We ran PBEsol ΔSCF on r2SCAN+rVV10 geometries on a surface O atom (bonded to 2 H and Hf; donating an H bond to O; 1.1 Å below the adsorbate-free surface's top heavy atom) beside intact adsorbed NbCl5 on a-HfO2 functionalized with OH at 6.7 groups/nm² (coverage = 0.84/nm2) (remark: its lab check passed, but had no case like this; one small patch, and a learned potential made the glass; a bond of the surface opens) and found that its O 1s BE (vs. E_vac of the adsorbate-free surface, one-point calibration to experiment) is 538.07 eV and its O 1s relative binding energy (substrate line set to zero) is 3.56 eV.

When a Zn atom (bonded to 4 O; 3.53 Å from the defect) at interstitial H (charge -1; as H on metal; nearest metals In at 1.9 Å, In at 2.0 Å, In at 3.0 Å, Zn at 3.5 Å and Zn at 3.6 Å) in amorphous InGaZnO_x (In/Ga/Zn molar ratio 2/1/3) is calculated with r2SCAN (remark: such values missed their lab check; a learned potential made the glass; usually not the lowest form at this charge; includes a lasting rearrangement of the glass), the ⁶⁷Zn NQCC (C_Q) is 27.5 MHz and the EFG asymmetry parameter η is 0.53.

We ran RPBE-D3//r2SCAN+rVV10 on NH2/α-cristobalite SiO2(101) with 4.9 OCH3 nm⁻² (adsorbed as the whole molecule, 0.61 per square nanometre) (remark: not checked against measurements; at best metastable, as a reacted form is lower in r2SCAN+rVV10) and found that its E_slab+ads − E_slab − E_ads,free is -0.29 eV.

When the reaction Rh(MeCp)(chd)* → Rh(cyclo[CH2CHCHCHCHCH])(MeCp)* + H* on Rh(211) precovered with 7.9 O per nm² (1.78 nm² cell, chd: 1,3-cyclohexadiene) is calculated with harmonic transition-state theory on r2SCAN+rVV10//rev-vdW-DF2 (remark: the same calculation in rev-vdW-DF2 missed its lab check on clean surfaces' barriers; the surface itself rearranges; the layer rearranges into a higher form than its reference, and a lower one may exist; the slab's lower magnetic state isn't used; may be too fast, as any rise to the separated fragments isn't counted), the log10 of the reactive uptake coefficient at 300 °C, excluding site blocking by the layer is 0.0.